r2SCAN gives beta-CrPO<sub>4</sub> (space group Cmcm, orthorhombic) an E<sub>form</sub> of -2.42 eV/atom.

r2SCAN gives Au<sub>2</sub>WTa<sub>2</sub>Li (space group C2/m, monoclinic) an E<sub>form</sub> of -0.16 eV/atom.

r2SCAN gives PtTiSi (space group F-43m, cubic) an E<sub>form</sub> of -1.06 eV/atom.

HSE06+D3 predicts that SrBiO2Cl (space group Cmcm) has an E<sub>form</sub> of -2.17 eV/atom.

r2SCAN gives Mg<sub>2</sub>NI (space group I-42d, tetragonal) an E<sub>form</sub> of -0.89 eV/atom.

r2SCAN predicts that Be<sub>4</sub>CoNb (space group Cmmm, orthorhombic) has an E<sub>form</sub> of -0.19 eV/atom.

r²SCAN+rVV10 gives KH<sub>3</sub>PO<sub>4</sub>F (space group P1, triclinic) an E<sub>form</sub> of -1.94 eV/atom.

PBE0 predicts that CsCl-type AuCs has an E<sub>form</sub> of -0.28 eV/atom.

PBE predicts that PaScSr<sub>2</sub>O<sub>6</sub> (space group I4/m, tetragonal) has an E<sub>form</sub> of -3.34 eV/atom.

r²SCAN+U+rVV10 gives ilmenite-type MnGeO<sub>3</sub> an E<sub>form</sub> of -2.00 eV/atom.

r2SCAN gives Ce3MnBi5 (space group P63/mcm) an E<sub>form</sub> of -0.75 eV/atom.

r2SCAN gives Al<sub>3</sub>Ni<sub>3</sub>Lu<sub>3</sub>H<sub>2</sub> (space group P-62m, hexagonal) an E<sub>form</sub> of -0.62 eV/atom.

r2SCAN predicts that ScEuO<sub>3</sub> (space group Pnma, orthorhombic) has an E<sub>form</sub> of -3.49 eV/atom.

r²SCAN+rVV10 predicts that HgTlSi5As3 (space group P3m1) has an E<sub>form</sub> of 0.04 eV/atom.

r2SCAN predicts that Fe<sub>2</sub>LiCsO<sub>4</sub> (space group P2<sub>1</sub>, monoclinic) has an E<sub>form</sub> of -1.78 eV/atom.

r²SCAN+U predicts that NaNiInF6 (space group P321) has an E<sub>form</sub> of -2.68 eV/atom.

r2SCAN predicts that Rb4Fe4O7F2 (space group P321) has an E<sub>form</sub> of -1.98 eV/atom.

r2SCAN predicts that NaCuSe (space group F-43m) has an E<sub>form</sub> of -0.54 eV/atom.

r²SCAN+U gives LiCoCrO<sub>7</sub>P (space group P1, triclinic) an E<sub>form</sub> of -2.00 eV/atom.

r²SCAN+rVV10 predicts that PdAgCsBr<sub>6</sub> (space group F-43m, cubic) has an E<sub>form</sub> of -0.68 eV/atom.

r2SCAN predicts that TcCl<sub>3</sub> (space group R-3c, rhombohedral) has an E<sub>form</sub> of -0.86 eV/atom.

r²SCAN+rVV10 predicts that Mn<sub>2</sub>MgLi<sub>3</sub>N<sub>3</sub> (space group Imm2, orthorhombic) has an E<sub>form</sub> of -0.61 eV/atom.

r2SCAN predicts that PbCoZr (space group P-62m, hexagonal) has an E<sub>form</sub> of -0.15 eV/atom.

PBE predicts that Mn2Co3Ge (space group P63/mmc) has an E<sub>form</sub> of -0.01 eV/atom.